Relaxed structures from a DFT study of these cases:
- the C-H pair (interstitial C and interstitial H) in Rh (Fm-3m); 108-site supercell
- interstitial C in Rh (Fm-3m); 108-site supercell
- interstitial H in Rh (Fm-3m); 108-site supercell

They can include metastable forms, forms that only their symmetry keeps from distorting, and reference structures, such as a clean host or a free molecule. Many lattices were held, and may come from another functional. Learned potentials proposed many of the starting structures, and made any amorphous part.

A supercell with interstitial C and interstitial H (1 C, 1 H and 108 Rh atoms), relaxed in r2SCAN:
110
Lattice="0 -11.4155 0 -11.4155 0 0 0 0 -11.4155" pbc="T T T"
Rh -9.485 -9.577 -11.388
Rh -5.705 -9.522 -11.411
Rh -1.933 -9.544 -11.387
H -9.477 -7.61 -11.379
Rh -7.559 -7.61 -11.403
Rh -3.814 -7.61 -11.401
Rh -5.705 -5.699 -11.411
Rh -1.933 -5.676 -11.387
Rh -9.485 -5.644 -11.388
Rh -7.599 -3.795 -11.412
Rh -3.812 -3.798 -11.413
Rh -0.003 -3.795 -11.403
Rh -9.509 -1.903 -11.411
Rh -1.906 -1.903 -11.412
Rh -7.599 -0.01 -11.412
Rh -3.812 -0.008 -11.413
Rh -0.003 -0.01 -11.403
Rh -0.028 -7.61 -11.326
Rh -7.595 -9.525 -9.498
Rh -3.812 -9.517 -9.505
Rh -0.009 -9.533 -9.498
Rh -9.501 -7.61 -9.461
Rh -5.705 -7.61 -9.507
Rh -1.919 -7.61 -9.502
Rh -7.595 -5.696 -9.498
Rh -3.812 -5.704 -9.505
Rh -0.009 -5.688 -9.498
Rh -9.51 -3.795 -9.502
Rh -5.705 -3.8 -9.509
Rh -1.907 -3.796 -9.506
Rh -7.606 -1.903 -9.508
Rh -3.807 -1.903 -9.51
Rh -0.001 -1.903 -9.512
Rh -9.51 -0.01 -9.502
Rh -5.705 -0.005 -9.509
Rh -1.907 -0.009 -9.506
Rh -9.508 -9.522 -7.608
Rh -5.706 -9.513 -7.608
Rh -1.908 -9.518 -7.609
Rh -7.605 -7.61 -7.607
Rh -3.807 -7.61 -7.61
Rh -0.004 -7.61 -7.608
Rh -9.508 -5.699 -7.608
Rh -5.706 -5.708 -7.608
Rh -1.908 -5.703 -7.609
Rh -7.606 -3.8 -7.608
Rh -3.808 -3.801 -7.61
Rh 0 -3.802 -7.609
Rh -9.514 -1.903 -7.609
Rh -5.707 -1.903 -7.609
Rh -1.902 -1.903 -7.61
Rh -7.606 -0.005 -7.608
Rh -3.808 -0.004 -7.61
Rh 0 -0.003 -7.609
Rh -7.602 -9.517 -5.714
Rh -3.812 -9.516 -5.715
Rh -0.001 -9.529 -5.717
Rh -9.499 -7.61 -5.717
Rh -5.707 -7.61 -5.709
Rh -1.917 -7.61 -5.717
Rh -7.602 -5.704 -5.714
Rh -3.812 -5.705 -5.715
Rh -0.001 -5.692 -5.717
Rh -9.51 -3.798 -5.714
Rh -5.707 -3.801 -5.711
Rh -1.906 -3.797 -5.715
Rh -7.608 -1.903 -5.71
Rh -3.808 -1.903 -5.711
Rh 0 -1.903 -5.709
Rh -9.51 -0.008 -5.714
Rh -5.707 -0.004 -5.711
Rh -1.906 -0.008 -5.715
Rh -0.003 -7.61 -3.915
Rh -9.484 -9.544 -3.836
Rh -5.707 -9.518 -3.811
Rh -1.933 -9.542 -3.835
Rh -7.599 -7.61 -3.822
Rh -3.814 -7.61 -3.819
Rh -9.484 -5.676 -3.836
Rh -5.707 -5.703 -3.811
Rh -1.933 -5.678 -3.835
Rh -7.603 -3.796 -3.809
Rh -3.813 -3.797 -3.809
Rh -0.001 -3.795 -3.82
Rh -9.509 -1.903 -3.809
Rh -5.708 -1.903 -3.804
Rh -1.908 -1.903 -3.81
Rh -7.603 -0.009 -3.809
Rh -3.813 -0.008 -3.809
Rh -0.001 -0.01 -3.82
Rh -0.006 -9.617 -1.909
Rh -7.595 -9.533 -1.911
Rh -3.814 -9.529 -1.904
Rh -9.424 -7.61 -1.931
Rh -5.706 -7.61 -1.906
Rh -2.013 -7.61 -1.906
C -0.021 -7.61 -1.924
Rh -7.595 -5.688 -1.911
Rh -3.814 -5.692 -1.904
Rh -0.006 -5.604 -1.909
Rh -9.5 -3.795 -1.906
Rh -5.707 -3.802 -1.903
Rh -1.918 -3.795 -1.904
Rh -7.609 -1.903 -1.903
Rh -3.807 -1.903 -1.902
Rh -0.001 -1.903 -1.904
Rh -9.5 -0.01 -1.906
Rh -5.707 -0.003 -1.903
Rh -1.918 -0.01 -1.904
Rh -5.706 -1.903 -0.001

A supercell with interstitial C and interstitial H (1 C, 1 H and 108 Rh atoms), relaxed in r2SCAN:
110
Lattice="0 -11.4155 0 -11.4155 0 0 0 0 -11.4155" pbc="T T T"
Rh -9.483 -9.541 -11.386
Rh -5.708 -9.516 -11.412
Rh -1.932 -9.541 -11.386
Rh -7.6 -7.612 -11.401
Rh -3.815 -7.612 -11.401
Rh -9.477 -5.688 -11.379
Rh -5.708 -5.704 -11.41
Rh -1.939 -5.688 -11.379
Rh -7.601 -3.798 -11.409
Rh -3.815 -3.798 -11.409
Rh 0 -3.801 -11.368
Rh -9.5 -1.895 -11.402
Rh -1.916 -1.895 -11.402
Rh -7.601 -0.005 -11.412
Rh -3.815 -0.005 -11.412
Rh 0 -0.006 -11.393
Rh 0 -7.615 -11.313
Rh -7.603 -9.515 -9.505
Rh -3.813 -9.515 -9.505
Rh 0 -9.524 -9.503
Rh -9.499 -7.612 -9.503
Rh -5.708 -7.611 -9.511
Rh -1.917 -7.612 -9.503
Rh -7.601 -5.705 -9.504
Rh -3.814 -5.705 -9.504
Rh 0 -5.698 -9.504
Rh -9.506 -3.798 -9.503
Rh -5.708 -3.802 -9.509
Rh -1.909 -3.798 -9.503
Rh -7.605 -1.901 -9.508
Rh -3.81 -1.901 -9.508
Rh 0 -1.901 -9.509
Rh -9.509 -0.005 -9.503
Rh -5.708 -0.002 -9.509
Rh -1.906 -0.005 -9.503
Rh -9.509 -9.516 -7.61
Rh -5.708 -9.512 -7.61
Rh -1.907 -9.516 -7.61
Rh -7.608 -7.611 -7.61
Rh -3.807 -7.611 -7.61
Rh 0 -7.609 -7.61
Rh -9.508 -5.704 -7.61
Rh -5.708 -5.708 -7.61
Rh -1.908 -5.704 -7.61
Rh -7.606 -3.802 -7.61
Rh -3.809 -3.802 -7.61
Rh 0 -3.805 -7.61
Rh -9.513 -1.902 -7.61
Rh -5.708 -1.902 -7.61
Rh -1.903 -1.902 -7.61
Rh -7.607 -0.002 -7.61
Rh -3.809 -0.002 -7.61
Rh 0 -0.001 -7.61
Rh -7.603 -9.515 -5.716
Rh -3.813 -9.515 -5.716
Rh 0 -9.524 -5.717
Rh -9.499 -7.612 -5.718
Rh -5.708 -7.611 -5.71
Rh -1.917 -7.612 -5.718
Rh -7.601 -5.705 -5.717
Rh -3.814 -5.705 -5.717
Rh 0 -5.698 -5.717
Rh -9.506 -3.798 -5.717
Rh -5.708 -3.802 -5.712
Rh -1.909 -3.798 -5.717
Rh -7.605 -1.901 -5.713
Rh -3.81 -1.901 -5.713
Rh 0 -1.901 -5.712
Rh -9.509 -0.005 -5.717
Rh -5.708 -0.002 -5.711
Rh -1.906 -0.005 -5.717
Rh 0 -7.615 -3.908
Rh 0 -3.801 -3.853
Rh -9.483 -9.541 -3.835
Rh -5.708 -9.516 -3.809
Rh -1.932 -9.541 -3.835
Rh -7.6 -7.612 -3.819
Rh -3.815 -7.612 -3.819
Rh -9.477 -5.688 -3.842
Rh -5.708 -5.704 -3.81
Rh -1.939 -5.688 -3.842
Rh -7.601 -3.798 -3.812
Rh -3.815 -3.798 -3.812
Rh -9.5 -1.895 -3.819
Rh -5.708 -1.902 -3.805
Rh -1.916 -1.895 -3.819
Rh -7.601 -0.005 -3.809
Rh -3.815 -0.005 -3.809
Rh 0 -0.006 -3.828
Rh 0 -9.627 -1.903
Rh -7.601 -9.524 -1.903
Rh -3.815 -9.524 -1.903
Rh -9.41 -7.615 -1.903
Rh -5.708 -7.609 -1.903
Rh -2.005 -7.615 -1.903
C 0 -7.644 -1.903
Rh -7.601 -5.698 -1.903
Rh -3.814 -5.698 -1.903
Rh 0 -5.65 -1.903
Rh -9.466 -3.801 -1.903
Rh -5.708 -3.805 -1.903
Rh -1.95 -3.801 -1.903
H 0 -3.668 -1.903
Rh -7.606 -1.901 -1.903
Rh -3.809 -1.901 -1.903
Rh 0 -1.843 -1.903
Rh -9.49 -0.006 -1.903
Rh -5.708 -0.001 -1.903
Rh -1.926 -0.006 -1.903
Rh -5.708 -1.902 0

A supercell with interstitial C and interstitial H (1 C, 1 H and 108 Rh atoms), relaxed in r2SCAN:
110
Lattice="0 -11.4155 0 -11.4155 0 0 0 0 -11.4155" pbc="T T T"
Rh -9.484 -9.538 -11.385
Rh -5.705 -9.517 -11.409
Rh -1.932 -9.541 -11.386
Rh -7.6 -7.608 -11.4
Rh -3.813 -7.61 -11.402
Rh -9.484 -5.68 -11.387
Rh -5.706 -5.704 -11.411
Rh -1.932 -5.68 -11.387
Rh -7.602 -3.8 -11.41
Rh -3.812 -3.799 -11.412
Rh -0.001 -3.799 -11.4
Rh -9.509 -1.907 -11.408
Rh -1.909 -1.904 -11.409
Rh -7.599 -0.007 -11.409
Rh -3.812 -0.007 -11.412
Rh -0.004 -0.009 -11.399
Rh 0 -7.61 -11.314
Rh -7.602 -9.514 -9.506
Rh -3.812 -9.516 -9.506
Rh -0.001 -9.525 -9.505
Rh -9.5 -7.611 -9.505
Rh -5.707 -7.61 -9.512
Rh -1.916 -7.61 -9.505
Rh -7.603 -5.705 -9.506
Rh -3.812 -5.705 -9.506
Rh 0.001 -5.695 -9.505
Rh -9.51 -3.798 -9.506
Rh -5.707 -3.803 -9.51
Rh -1.906 -3.799 -9.506
Rh -7.606 -1.904 -9.509
Rh -3.808 -1.902 -9.51
Rh -0.001 -1.904 -9.512
Rh -9.51 -0.007 -9.506
Rh -5.707 -0.003 -9.51
Rh -1.906 -0.007 -9.506
Rh -9.509 -9.513 -7.613
Rh -5.706 -9.511 -7.612
Rh -1.909 -9.517 -7.613
Rh -7.608 -7.608 -7.613
Rh -3.806 -7.61 -7.612
Rh -0.001 -7.609 -7.613
Rh -9.508 -5.704 -7.611
Rh -5.707 -5.709 -7.611
Rh -1.908 -5.704 -7.612
Rh -7.607 -3.804 -7.612
Rh -3.808 -3.803 -7.611
Rh -0.001 -3.806 -7.613
Rh -9.514 -1.906 -7.613
Rh -5.706 -1.903 -7.612
Rh -1.904 -1.903 -7.612
Rh -7.604 -0.003 -7.613
Rh -3.808 -0.003 -7.611
Rh -0.004 -0.001 -7.613
Rh -9.511 -0.006 -5.753
Rh -7.595 -9.507 -5.723
Rh -3.812 -9.514 -5.716
Rh -0.009 -9.518 -5.725
Rh -9.5 -7.607 -5.721
Rh -5.706 -7.608 -5.71
Rh -1.918 -7.608 -5.718
Rh -7.602 -5.704 -5.716
Rh -3.812 -5.705 -5.715
Rh -0.001 -5.694 -5.719
Rh -9.51 -3.8 -5.719
Rh -5.706 -3.804 -5.712
Rh -1.908 -3.8 -5.716
Rh -7.6 -1.91 -5.718
Rh -3.809 -1.904 -5.712
Rh -0.008 -1.91 -5.717
Rh -5.705 -0.003 -5.715
Rh -1.909 -0.007 -5.719
Rh -0.004 -7.607 -3.907
Rh -9.484 -9.497 -3.834
Rh -5.705 -9.513 -3.809
Rh -1.934 -9.538 -3.834
Rh -7.597 -7.607 -3.818
Rh -3.813 -7.611 -3.819
Rh -9.484 -5.679 -3.834
Rh -5.707 -5.704 -3.81
Rh -1.931 -5.68 -3.834
Rh -7.599 -3.8 -3.808
Rh -3.812 -3.798 -3.808
Rh -0.004 -3.8 -3.818
Rh -9.509 -1.942 -3.809
Rh -5.705 -1.906 -3.804
Rh -1.91 -1.907 -3.81
H -9.511 -0.002 -3.807
Rh -7.565 -0.006 -3.807
Rh -3.813 -0.007 -3.808
Rh -0.042 -0.009 -3.818
Rh -0.009 -9.607 -1.894
Rh -7.593 -9.518 -1.893
Rh -3.813 -9.525 -1.901
Rh -9.411 -7.607 -1.899
Rh -5.705 -7.609 -1.902
Rh -2.004 -7.61 -1.902
C 0 -7.607 -1.902
Rh -7.599 -5.694 -1.901
Rh -3.813 -5.695 -1.903
Rh -0.001 -5.607 -1.901
Rh -9.5 -3.8 -1.898
Rh -5.705 -3.806 -1.902
Rh -1.918 -3.799 -1.902
Rh -7.602 -1.91 -1.894
Rh -3.807 -1.904 -1.901
Rh -0.009 -1.911 -1.894
Rh -9.5 -0.009 -1.86
Rh -5.705 -0.001 -1.899
Rh -1.92 -0.009 -1.899
Rh -5.706 -1.903 0.001

A supercell with interstitial C and interstitial H (1 C, 1 H and 108 Rh atoms), relaxed in r2SCAN:
110
Lattice="0 -11.4155 0 -11.4155 0 0 0 0 -11.4155" pbc="T T T"
Rh -9.488 -9.55 -11.381
Rh -5.695 -9.531 -11.412
Rh -1.932 -9.542 -11.386
Rh -7.549 -7.673 -11.354
Rh -3.815 -7.611 -11.401
Rh -5.704 -5.701 -11.409
Rh -1.932 -5.678 -11.386
Rh -7.6 -3.793 -11.409
Rh -3.812 -3.797 -11.413
Rh -0.015 -3.781 -11.401
Rh -9.509 -1.902 -11.411
Rh -1.91 -1.9 -11.411
Rh -7.603 -0.008 -11.413
Rh -3.81 -0.009 -11.413
Rh -0.001 -0.009 -11.402
Rh -0.005 -7.612 -11.313
Rh -9.552 -5.618 -11.325
Rh -7.603 -9.529 -9.493
Rh -3.81 -9.518 -9.504
Rh -0.002 -9.527 -9.503
Rh -9.504 -7.616 -9.498
Rh -5.698 -7.611 -9.5
Rh -1.917 -7.611 -9.503
Rh -7.6 -5.701 -9.501
Rh -3.812 -5.705 -9.505
Rh -0.015 -5.693 -9.488
Rh -9.512 -3.781 -9.488
Rh -5.707 -3.801 -9.509
Rh -1.909 -3.795 -9.503
Rh -7.607 -1.902 -9.509
Rh -3.808 -1.902 -9.509
Rh -0.003 -1.898 -9.508
Rh -9.511 -0.009 -9.504
Rh -5.705 -0.007 -9.508
Rh -1.906 -0.006 -9.506
Rh -9.509 -9.519 -7.608
Rh -5.705 -9.514 -7.608
Rh -1.906 -9.518 -7.61
Rh -7.61 -7.61 -7.61
Rh -3.803 -7.611 -7.609
Rh -0.002 -7.611 -7.608
Rh -9.509 -5.704 -7.61
Rh -5.706 -5.709 -7.609
Rh -1.91 -5.703 -7.608
Rh -7.607 -3.801 -7.609
Rh -3.808 -3.802 -7.61
Rh -0.003 -3.8 -7.606
Rh -9.514 -1.899 -7.606
Rh -5.707 -1.903 -7.611
Rh -1.904 -1.901 -7.608
Rh -7.607 -0.005 -7.609
Rh -3.807 -0.004 -7.609
Rh -0.001 -0.001 -7.609
Rh -7.602 -9.518 -5.717
Rh -3.811 -9.517 -5.716
Rh -0.001 -9.527 -5.717
Rh -9.501 -7.61 -5.716
Rh -5.705 -7.612 -5.713
Rh -1.916 -7.61 -5.716
Rh -7.603 -5.705 -5.716
Rh -3.81 -5.705 -5.716
Rh -0.001 -5.694 -5.717
Rh -9.511 -3.796 -5.717
Rh -5.705 -3.8 -5.715
Rh -1.906 -3.798 -5.714
Rh -7.607 -1.901 -5.713
Rh -3.807 -1.902 -5.712
Rh -0.001 -1.901 -5.709
Rh -9.51 -0.008 -5.716
Rh -5.706 -0.005 -5.712
Rh -1.906 -0.007 -5.715
Rh -0.008 -7.611 -3.911
Rh -9.483 -9.552 -3.845
Rh -5.705 -9.52 -3.813
Rh -1.931 -9.542 -3.834
Rh -7.594 -7.617 -3.83
Rh -3.813 -7.612 -3.822
Rh -9.488 -5.673 -3.842
Rh -5.695 -5.704 -3.823
Rh -1.932 -5.679 -3.834
Rh -7.603 -3.785 -3.821
Rh -3.81 -3.796 -3.81
Rh -0.002 -3.795 -3.819
Rh -9.509 -1.901 -3.811
Rh -5.705 -1.901 -3.807
Rh -1.906 -1.902 -3.81
Rh -7.602 -0.01 -3.81
Rh -3.811 -0.008 -3.809
Rh -0.001 -0.009 -3.82
Rh -9.452 -7.663 -1.955
Rh -7.549 -5.646 -1.966
Rh -0.008 -9.618 -1.903
Rh -7.594 -9.538 -1.909
Rh -3.813 -9.53 -1.904
Rh -5.701 -7.616 -1.908
Rh -2.015 -7.611 -1.903
C -0.028 -7.61 -1.902
Rh -3.815 -5.693 -1.903
Rh -0.005 -5.606 -1.904
Rh -9.504 -3.79 -1.908
Rh -5.698 -3.793 -1.903
Rh -1.917 -3.795 -1.903
Rh -7.61 -1.902 -1.903
Rh -3.803 -1.901 -1.903
Rh -0.002 -1.9 -1.903
Rh -9.501 -0.008 -1.903
Rh -5.705 -0.006 -1.904
Rh -1.916 -0.009 -1.902
H -8.544 -6.606 -0.898
Rh -5.706 -1.901 -0.001
